Simulation summary

crystal  symmetry  case  theory  remark  result
gaseous Hf(NH2)(NMe2)3  -  name: amidotris(dimethylamido)hafnium  r2SCAN-D4//ωB97X-D3(BJ)  not checked against measurements  vertical ionization energy 7.01 eV; adiabatic ionization energy 6.62 eV
diamond cubic elemental silicon  #227  N_Si-Va_Si pair, charge 0, Cs symmetry, atom: the defect's N, with 3 Si as neighbours  r²SCAN  -  on-site force constant (stiffest axis, with all other atoms held) 19.2 eV/Å²; on-site force constant (middle axis, with all other atoms held) 19.0 eV/Å²; on-site force constant (softest axis, with all other atoms held) 5.97 eV/Å²
AlH3(AsH3) → AlH3 + AsH3 (gas phase)  -  -  B2GP-PLYP-D3(BJ)//ωB97X-D3(BJ)  not checked against measurements  bond dissociation energy at 0 K 0.47 eV
cubic indium sesquioxide  -  Cu_In, In site with S6 symmetry, charge state +2, free-carrier scattering neglected, defect concentration 1 × 10²⁰ cm⁻³  r2SCAN + T-matrix and Boltzmann transport  this method missed its lab check on dopants that give free carriers; the defect's scattering is probably a little low; sensitive to a small gap between the defect's levels  mean phonon-defect scattering rate from the force-constant change alone (0.5 THz) 0.059 ns⁻¹; mean phonon-defect scattering rate from the force-constant change alone (1 THz) 0.73 ns⁻¹; mean phonon-defect scattering rate from the force-constant change alone (1.5 THz) 2.8 ns⁻¹; mean phonon-defect scattering rate from the force-constant change alone (2 THz) 7.0 ns⁻¹; mean phonon-defect scattering rate from the force-constant change alone (3 THz) 37 ns⁻¹; mean phonon-defect scattering rate from the force-constant change alone (4 THz) 60 ns⁻¹
baddeleyite-type hafnium dioxide  -  Ta_Hf, charge state +1  r²SCAN  such values missed their lab check  initial-state O 1s binding-energy shift from the perfect crystal (one atom 1.9 Å from the defect's centre) 0.80 eV; initial-state O 1s binding-energy shift from the perfect crystal (one atom 2.0 Å from the defect's centre) 0.63 eV; initial-state O 1s binding-energy shift from the perfect crystal (mean over 3 atoms 2.1 Å from the defect's centre) 0.52 eV; initial-state O 1s binding-energy shift from the perfect crystal (one atom 2.2 Å from the defect's centre, the lower in value of 2 sorts there) 0.30 eV; initial-state O 1s binding-energy shift from the perfect crystal (one atom 2.2 Å from the defect's centre, the higher in value of 2 sorts there) 0.44 eV; initial-state O 1s binding-energy shift from the perfect crystal (one atom 3.6 Å from the defect's centre) 0.18 eV
molybdenum  #229  freestanding 1.78-nm-thick (110)-oriented thin film, 8 atomic layers thick, top surface covered by an ordered nitrogen overlayer at 7.1 atoms nm⁻²  RPBE on rescaled r2SCAN geometries  -  density of states at the Fermi level (per atom of the conductor) 0.674 states/(eV atom)
vacancy-compensated Pb-doped Pca2₁ HfO2, Pb on 6.25% of cation sites and vacancies on 3.12% of O sites  -  stress-free, one Hf30Pb2O62 SQS, monodomain, 1 = long axis, 3 = polarization direction with fluorite as the nonpolar reference  r²SCAN  not checked against measurements  piezoelectric constant d33 -1.2 pm/V; piezoelectric constant d31 -4.2 pm/V; piezoelectric constant d32 -2.7 pm/V; piezoelectric constant d15 -3.9 pm/V; piezoelectric constant d24 5.9 pm/V; piezoelectric constant d33,f of a clamped film (along c) -3.23 pm/V
gas-phase reaction GeH4 + HF → GeH3F + H2  -  -  ωB97M-V//PBE0-D3(BJ)  not checked against measurements; a structure keeps a stray imaginary mode; the barrier from the reactants' complex may be much higher  activation enthalpy at 298 K (one step, from separated reactants) 160.2 kJ/mol; Gibbs energy of activation at 298 K and 1 bar (one step, from separated reactants) 193 kJ/mol; Gibbs energy of activation at 500 K and 1 bar (one step, from separated reactants) 216 kJ/mol; Gibbs energy of activation at 700 K and 1 bar (one step, from separated reactants) 239 kJ/mol
single Ru adatom on a MoS2 monolayer  -  -  transition-state theory on PBEsol with r2SCAN+rVV10's prefactor  the same calculation in r2SCAN+rVV10 missed its lab check on barriers  rate per path of hopping in the easiest direction (25 °C) 2.8e-05 s⁻¹; rate per path of hopping in the easiest direction (100 °C) 0.085 s⁻¹; rate per path of hopping in the easiest direction (250 °C) 810 s⁻¹; rate per path of hopping in the easiest direction (400 °C) 130000 s⁻¹
an isolated pair of neutral F and Te atoms  -  lowest electronic state found, relative to the separate atoms  scalar-relativistic LDA  not checked against measurements  interaction energy (0.5 Å apart) 916.9 eV; interaction energy (0.6 Å apart) 516.1 eV; interaction energy (0.7 Å apart) 309.5 eV; interaction energy (0.8 Å apart) 193.7 eV; interaction energy (0.9 Å apart) 120.9 eV; interaction energy (1 Å apart) 71.98 eV
*CH3C(C)CH3 + *O → *CH3C(C)CH2 + *OH on W(110)  -  -  r2SCAN+rVV10//rev-vdW-DF2  not checked against measurements  reaction energy (each species adsorbed separately) 0.53 eV
V_O–F complex near the a-HfO2/a-InGaZn4O7 interface  -  5.4 angstroms inside the HfO2 (amorphous) from interface 1  HSE06  one site in one model; shallow levels aren't counted  stable charge across the gap of amorphous InGaZn4O7 1 e
am-InGaZnO4  -  O atom (neighbours Ga at 1.89 Å (which has 4 O), Zn at 1.98 Å (4 O), Zn at 2.07 Å (4 O), In at 2.24 Å (5 O); 3.23 Å from the defect) at an O vacancy (charge +2; the missing O was bonded to 1 In, 1 Ga and 1 Zn; nearest metals Zn at 2.0 Å, Ga at 2.3 Å, In at 2.5 Å, Ga at 3.1 Å and Ga at 3.3 Å), broadened by 1 eV, energy scale aligned to the experimental peak of ZnO  r2SCAN with a full core hole  such values missed their lab check; a learned potential made the glass  onset of the O K-edge absorption (where the cross-section reaches 0.25 Mb) 532.65 eV; centroid of the O K-edge absorption (over 528 to 548 eV) 538.37 eV; peak energy of the O K-edge absorption (1st of 3 peaks) 534.4 eV; peak energy of the O K-edge absorption (2nd of 3 peaks) 537.3 eV; peak energy of the O K-edge absorption (3rd of 3 peaks) 542.5 eV
amorphous SiO2 with 4.1 OH per nm²  -  reaction O-H* + Ru(chd)(CO)3 → O-Ru(CO)3(chd·H)* (Ru(chd)(CO)3 = tricarbonyl(1,3-cyclohexadiene)ruthenium) at a full inhibitor layer of acetic acid (bound by AcOH + OH* → C2H3O2* + H2O; 3.4 per nm²), 1.45 nm² cell, gas at 10 Pa  transition-state theory on optB88-vdW//r2SCAN+rVV10  not checked against measurements; one patch of a glass that a learned potential made; the product can fall back, so it assumes a further step that takes 1 s; the slab has a lower form; with estimated vibrations  log10 of the net rate per site in s⁻¹, ignoring competing reactions (150 °C) -28.5; log10 of the net rate per site in s⁻¹, ignoring competing reactions (250 °C) -26.0; log10 of the net rate per site in s⁻¹, ignoring competing reactions (350 °C) -24.3
Si-O bond cleavage in Si(OH)3-OH by H2PO4⁻ in aqueous solution  -  3 added explicit waters, c(etchant) = 1 mol/L, along the associative path  ωB97M-V/C-PCM//B3LYP-D4  this method missed its lab check  Gibbs energy of the reactant complex relative to the separated reactants (25 °C) 4.4 kJ/mol; Gibbs energy of the first transition state relative to the separated reactants (Si-O forms and H transfer, 25 °C) 56.2 kJ/mol; Gibbs energy of the intermediate relative to the separated reactants (adduct, 25 °C) 43.4 kJ/mol; Gibbs energy of the second transition state relative to the separated reactants (Si-O breaks, 25 °C) 48.2 kJ/mol; Gibbs energy of the product complex relative to the separated reactants (25 °C) -5.6 kJ/mol
gaseous PPhCl2  -  name: dichloro(phenyl)phosphine  binary-encounter-Bethe (BEB) theory on Hartree-Fock orbitals with an ωB97M-V threshold  not checked against measurements  peak total electron-impact ionization cross section 21.1 Å²; electron energy at the peak of the ionization cross section 72 eV
a single Au adatom on Ir(111)  -  -  transition-state theory on RPBE with r2SCAN+rVV10's prefactor  the same calculation in r2SCAN+rVV10 missed its lab check on barriers; only a scale, as the barrier is under 3 kT  rate per path of hopping in the easiest direction (400 °C) 1.2e+11 s⁻¹
clean Ru(0001)  -  bis(ethylcyclopentadienyl)ruthenium adsorbed on a full inhibitor layer of ethanol (bound by EtOH → C2H5O* + ½ H2; 5.7 per nm²), less one molecule per cell,, supercell area of 1.57 nm²  r2SCAN+rVV10  not checked against measurements  molecular adsorption energy (negative if bound) -0.71 eV
the gas-phase dissociative ionization e⁻ + MoHCl3 → MoHCl2 + Cl⁺ + 2 e⁻  -  -  B2GP-PLYP-D3(BJ)//ωB97X-D3(BJ)  not checked against measurements  thermochemical threshold energy at 0 K 16.84 eV
YBr(NH2) + Br⁺ + 2e⁻ channel in the electron ionization of gas-phase YBr2(NH2)  -  -  B2GP-PLYP-D3(BJ)//ωB97X-D3(BJ)  not checked against measurements  thermochemical threshold energy at 0 K 16.40 eV
unsupported (001) nanosheet of 6 cation layers taken from the θ polymorph of Al2O3 (C2/m)  -  Miller indices referred to a 11.8 × 2.9 × 5.6 Å cell, clean surface  r2SCAN on r2SCAN+rVV10 geometries  not checked against measurements  energy of the crystal that it was cut from relative to the bulk α (corundum, R-3c) phase 54.6 meV per cation
one He atom on pristine 2D SiO2 (freestanding hexagonal bilayer)  -  -  RPBE-D3(0) on r2SCAN+rVV10 geometries  r2SCAN+rVV10 missed its lab check on the few such cases measured  adsorption energy (in its physisorption well, negative if bound) -0.036 eV; energy relative to the free gas (in its well within the opening) -0.039 eV
cyclo[CH2CH2CH2CH2CH2CH] adsorbed on Ni(111)  -  -  rev-vdW-DF2  this method missed its lab check  formation energy (against CH4(g) and H2(g)) 4.00 eV
Cu2O(100) with 5.6 bridging OH per nm² (a model of copper's native oxide) versus methylated amorphous SiO2 (a model of SiOCH), with 2.8 Si-CH3 and 1.4 OH per nm²  -  initial uptake of bis(ethylcyclopentadienyl)ruthenium after the inhibitor acetic acid (100 Pa; a full layer wherever it stays), precursor at 10 Pa  transition-state theory on optB88-vdW//r2SCAN+rVV10 (no better than guessing on published processes)  r2SCAN+rVV10 missed its lab check on sticking probabilities; first steps on ideal surfaces, not a film's selectivity; one patch of a glass that a learned potential made; the limits are for a further step that takes 1 s or no time; the slab may have a lower form; this approach missed its lab check on selectivity; uptake on oxidised Cu is rough  lower limit of log10 of the uptake rate on oxidised Cu over that on SiOCH (150 °C) -12.0; lower limit of log10 of the uptake rate on oxidised Cu over that on SiOCH (250 °C) -13.2; lower limit of log10 of the uptake rate on oxidised Cu over that on SiOCH (350 °C) -13.9; upper limit of log10 of the uptake rate on oxidised Cu over that on SiOCH (150 °C) -6.7; upper limit of log10 of the uptake rate on oxidised Cu over that on SiOCH (250 °C) -6.3; upper limit of log10 of the uptake rate on oxidised Cu over that on SiOCH (350 °C) -6.0